First-principles data

crystal & space group & case & method & remark & result \\
\hline
Ge & - & hydrogen interstitial defect adjacent to substitutional carbon, minimum-energy configuration at every charge state & DFT-r2SCAN & - & relaxation volume in charge state 0 -10.1 Å3; dE_f/dε for biaxial strain in the (001) plane, tension positive, q = 0 59 meV/%; lowest slope of formation energy vs. tensile strain among defect orientations, uniaxial stress along [110], charge 0 -22 meV/%; strain sensitivity of the defect formation energy under [110] uniaxial tensile stress, signed maximum over orientations (q = 0) 79 meV/% \\
interstitial O in amorphous InGaZnO4 & - & at a site where it rests at charge 0 as a peroxide ion, with O bonded to In at 2.24 Å, In at 2.25 Å, In at 2.30 Å, and O bonded to Ga at 2.09 Å, Ga at 2.32 Å & HSE06 (relaxed in HSE06) & a learned potential made the glass; not checked against measurements, and a related check on crystals missed; one site in one model & (-/0) CTL below the CBM 0.96 eV; (2-/-) CTL below the CBM 1.20 eV; (2-/0) CTL above the VBM 1.34 eV; (-/0) CTL above the VBM 1.46 eV; (2-/-) CTL above the VBM 1.22 eV \\
bare GaAs(110) & - & C atom (bonded to 3 H and C; one of 2 alike) of intact adsorbed acetylacetone (enol), coverage 0.74 per nm² & PBEsol ΔSCF on r²SCAN+rVV10 geometries & not checked against measurements & ΔE_B(C 1s) relative to C bound to 3 H and C (non-H neighbor at 1.49 Å) in the free Hacac molecule -0.85 eV \\
formation of WF5 and HF from WF6 and a free H atom via gas-phase abstraction & - & - & ωB97M-V//ωB97X-D3(BJ) & this method missed its lab check on activation energies; strong spin-orbit coupling is left out & enthalpy of activation at 298 K (doublet pathway, from separated reactants) 67.7 kJ mol⁻¹ \\
CoCl2/Co(0001) adsorption system & - & - & r²SCAN+rVV10//rev-vdW-DF2 & the same calculation in rev-vdW-DF2 missed its lab check on binding energies & ΔG_ads (harmonic approximation, 200 °C, 10 Pa) -1.81 eV; ΔG_ads (harmonic approximation, 300 °C, 10 Pa) -1.55 eV; ΔG_ads (harmonic approximation, 400 °C, 10 Pa) -1.29 eV \\
isolated system of one neutral fluorine atom and one neutral zirconium atom & - & spin-polarized (unrestricted), lowest state found & scalar-relativistic r²SCAN & - & number of unpaired electrons (n_α − n_β) at r = 0.45 Å 1; number of unpaired electrons (n_α − n_β) at r = 0.5 Å 1; number of unpaired electrons (n_α − n_β) at r = 0.6 Å 1; number of unpaired electrons (n_α − n_β) at r = 0.7 Å 3; number of unpaired electrons (n_α − n_β) at r = 0.8 Å 3; number of unpaired electrons (n_α − n_β) at r = 0.9 Å 3 \\
chlorine-passivated silicon (001) 2×1 surface having SB steps with rebonded edge atoms & - & reaction Ge2H6(g) + Cl* → GeH3* + GeH3Cl(g) (exchange with a surface group; the two bonds swap partners) at a surface Si atom that is rebonded to a step, 4.73 nm² surface cell & HSE06-D3(BJ)//r²SCAN+rVV10 & not checked against measurements & reactant adsorption energy (negative if bound) -0.42 eV; ΔE_rxn from the separated reactants to the separated products, at the most favourable site found 0.01 eV \\
TiN(100) (clean surface) & - & reaction AlMe2(OiPr) → C5H12AlO* + H* (by C-H scission, with the H going to the surface's N; AlMe2(OiPr) = isopropoxodimethylaluminium), 1.16 nm² supercell & rev-vdW-DF2//r²SCAN+rVV10 & not checked against measurements & E(adsorbed products) − E(separated reactants) -1.13 eV \\
amorphous SiO2 surface with 4.1 OH groups per nm² & - & band of the antisymmetric Si-O stretch of O bonded to two Si (mixed with the bend of OH bonded to Si; one mode per cell) at the reacting site before the step O-H* + O-SiMe2(NMe2)* → (O)2SiMe2* + HNMe2 (earlier: SiMe2(NMe2)2 binds at O-H and loses NMe2 as HNMe2), cell area 1.5 nm² & r²SCAN+rVV10 & one small patch, and a learned potential made the glass & average length of the bonds undergoing the stretching vibration 1.635 angstrom; Cartesian IFC between the bonded atoms in the bond direction 23.4 eV/Å²; proportion of the band due to the named motion 56 % \\
P21/c-phase Hf0.25Zr0.75O2 with an uncompensated oxygen-vacancy concentration of 3.12% of oxygen sites & - & zero pressure, one Zr24Hf8O62 SQS & DFT (LDA) & not checked against measurements & average low-frequency dielectric constant at constant strain 19.6; average high-frequency dielectric constant ε_∞ 6.04; smallest principal component of the clamped static dielectric tensor 15.9; intermediate principal component of the static permittivity tensor (clamped) 20.6; greatest principal value of the static relative permittivity tensor at zero strain change 22.4 \\
amorphous 1:4:1 indium-gallium-zinc oxide & - & Ga atom (bonded to 5 O; 3.53 Å from the defect) at interstitial H (charge +1; as a hydroxyl; nearest metals In at 2.4 Å, Ga at 2.5 Å, Ga at 2.6 Å, Ga at 2.8 Å and Ga at 3.0 Å) & HSE06 on r²SCAN geometries & such values missed their lab check; a learned potential made the glass & C_Q(⁷¹Ga) -16.0 MHz \\
[Pt(OH)6]2- + Cl- + H+ = [PtCl(OH)5]2- + H2O (aqueous) & - & - & PBE0-D3(BJ)/SMD//B3LYP-D4 with no outer waters and a literature proton hydration energy & not checked against measurements, and ωB97M-V/SMD's mean absolute error on binding constants is 8.1 log units & log_10 K (25 °C) 17.7 \\
Lu4PdGa12 & Im-3m & crystal structure from r2SCAN & DFT-HSE06 & - & mean Fermi velocity v_F 8.10 ×10⁵ m/s \\
bare α-Al2O3(0001) & - & N atom (in C4H12NSi; bonded to 2 C and Si, and to Al of the surface) of reacted SiMe2(NMe2)2 (split into C4H12NSi (on Al and O) and C2H6N (on Al)), coverage 0.73 per nm² & PBEsol ΔSCF on r²SCAN+rVV10 geometries & its lab check passed, but had no case like this; other products may be lower & nitrogen 1s ionisation energy referred to the adsorbate-free surface's vacuum level after calibration against a single measured line 404.76 eV \\
gaseous SbO2 & - & name: antimony dioxide & r²SCAN-D4//ωB97X-D3(BJ) & not checked against measurements; a ground state's spin is unsure & adiabatic ionization energy (AIE) 10.03 eV \\
aqueous conversion of [Zn(C2H3N)(H2O)5]²⁺ (octahedral, singlet, ligand bound by 1 N) to [Zn(C2H3N)(H2O)4]²⁺ (trigonal bipyramidal, singlet, ligand bound by 1 N) & - & balanced by liquid water; ligand, in any protonation state: acetonitrile & LC-ωPBE-D3(BJ)/SMD//B3LYP-D4 with no outer waters & not checked against measurements & standard Gibbs energy change (ΔG°, 25 °C) 8.2 kJ mol⁻¹ \\
single germanium vacancy near the boundary between SiO2 and (001) Si0.75Ge0.25 pseudomorphically strained to silicon & - & d_int = 7.7 Å in Si0.75Ge0.25 (interface #1), 1NN shell: 1 Ge, 3 Si & HISS & one site in one model; not converged with the cell's size; the same calculation in HSE06 missed its lab check & disproportionation energy U_eff for 2 D^q → D^(q+1) + D^(q−1), q = 0 0.20 eV; disproportionation energy U_eff for 2 D^q → D^(q+1) + D^(q−1), q = -1 0.53 eV \\
reaction Ir(C2H4)(acac)* → Ir(acac)* + C2H4* on Ir(211) & - & acac: acetylacetonate & RPBE//rev-vdW-DF2 & this method puts whole depositions too far uphill & reaction energy with each species adsorbed separately -0.50 eV \\
polar orthorhombic HfO2 (space group 29) with cation-site Al at 6.25% and compensating O vacancies on 1.56% of the O sublattice & - & epitaxial constraint: polar phase (111), biaxial strain -2%, orientation of lowest energy for this phase, 1 SQS, Hf30Al2O63 & r²SCAN+rVV10 & the best-oriented polar phase is strongly distorted & average volume per cation 32.57 Å3; mean in-plane stress (tensile positive) -4.7 GPa \\
the asymmetric 74° grain boundary (-2 -8 5)/(6 -2 9) in L10 TiAl & - & - & DFT-r2SCAN & not checked against measurements; a lower structure may exist; sensitive to the k-points & GB energy 0.82 J/m² \\
the aqueous equilibrium [VOF(OH)(H2O)3]⁺ + HF ⇌ [VOF2(H2O)3]⁺ + H2O & - & - & PBE0-D3(BJ)/SMD//B3LYP-D4 with 12 explicit outer waters & not checked against measurements, and ωB97M-V/SMD's mean absolute error on binding constants is 1.8 log units & log_10 K (25 °C) 2.0 \\
Os & P63/mmc & unsupported 3.02-nm-thick nanosheet with (0001) faces, made, at 300 K, for charge transport in the [1-100] direction in a slab of 14 atomic planes & DFT-r2SCAN & not checked against measurements & G_ball/W 47.1 G₀/nm; area-specific ballistic conductance G_bal/A 1.21 ×10¹⁵ S/m²; ballistic G/A as a fraction of the bulk value 1.07; bulk-normalized conductivity (CRTA, same τ as bulk) 0.986 \\
bare monoclinic HfO2(-111) & - & one impact of a neutral 25 eV Ar atom, incident along the normal, aimed at a point 0.1 Å from the middle of the widest gap between the top atoms, on a line that passes 0.30 Å from O 2.0 Å below the top and 1.78 Å from Hf 1.5 Å below the top, slab at 0 K, depths below the host's highest atom, negative above it & r²SCAN molecular dynamics & one trajectory, not a mean & depth of the impinging particle after 35.3 fs of simulation time 0.75 angstrom; depth of the impinging particle after 55.5 fs of simulation time 0.78 angstrom; depth of the impinging particle after 68 fs of simulation time 0.21 angstrom; depth of the impinging particle after 80.2 fs of simulation time -0.42 angstrom; depth of the impinging particle after 102.2 fs of simulation time -1.68 angstrom; depth of the impinging particle after 113 fs of simulation time -2.31 angstrom \\
vapor-phase ligand metathesis of Ga(CH3)3 with Si2H6 giving GaH(CH3)2 and CH3SiH2SiH3 & - & - & ωB97X-D3(BJ) & - & reaction entropy ΔS_r (298 K, 1 bar) 13.3 J/(mol K); ZPE correction to ΔH_rxn 1.3 kJ mol⁻¹ \\
magnesium-doped wurtzite BeO (16.7% of cation sites) & - & zero pressure, one Be40Mg8O48 SQS & DFT-r2SCAN & not checked against measurements & longitudinal acoustic velocity along c (open circuit) 11.07 km/s \\
gadolinium-doped wurtzite GaN (8.33% of cation sites) & - & cell and ions relaxed to zero stress, one Ga44Gd4N48 SQS cell, single ferroelectric domain & r²SCAN+rVV10 & - & piezoelectric tensor component e33 at fixed internal coordinates -0.88 C/m2; e33 (internal-strain contribution) 1.93 C/m2; clamped-ion elastic constant C33 423 GPa \\
ferroelectric LiTaO3 & R3c & interstitial W, in the growth that favours it most, with chemical potentials relative to the elements of 0 eV for W & r²SCAN with HSE06 band edges & a lower state may be missing; the guest may have taken a host atom's site; not checked against measurements & formation energy at the VBM for charge state +3 -7.97 eV; formation energy at the VBM for charge state +2 -3.89 eV \\
dissociation of adsorbed SiF2 into SiF* and F* on Si-terminated t-MoSi2(112) (tetragonal) & - & - & optB88-vdW//rev-vdW-DF2 & the same calculation in rev-vdW-DF2 missed its lab check; the surface itself rearranges & E_a from the adsorbed reactant 0.72 eV; apparent activation barrier, referenced to the gas-phase reactant -1.05 eV \\
pre-reaction complex for the gas-phase abstraction reaction CoCl2 + SiH3 → CoCl + SiH3Cl & - & triplet state & PBE0-D3(BJ)//ωB97X-D3(BJ) & not checked against measurements & relative enthalpy ΔH at 298 K (isolated reactants taken as zero) -133.1 kJ mol⁻¹ \\
clean (110) surface of tungsten & - & one impact of a neutral 25 eV Ar atom, incident along the normal, aimed at a point 0.1 Å from the middle of the widest gap between the top atoms, on a line that passes 1.57 Å from W at the top and 1.73 Å from W at the top, slab at 0 K, at the moment of the greatest force on the projectile & PBEsol on r²SCAN geometries & not checked against measurements; one trajectory, not a mean & E_pot − E_pot(slab at rest, projectile at ∞) 14.15 eV \\
gaseous GaMe3(NH2Me) & - & - & PBE0-D3(BJ) & - & distance from the central Ga to the ligand C atom 1.985 angstrom; distance from the central Ga to the ligand N atom 2.171 angstrom; IAO partial charge of the central Ga atom 0.83 e; Bader charge of the central Ga atom 1.37 e \\
gas-phase dissociative ionization e⁻ + Hf(NMe2)(OH)3 → Hf(NMe2)(OH)2 + OH⁺ + 2 e⁻ & - & - & PBE0-D3(BJ)//ωB97X-D3(BJ) & not checked against measurements & E_th (thermochemical, 0 K) 18.40 eV \\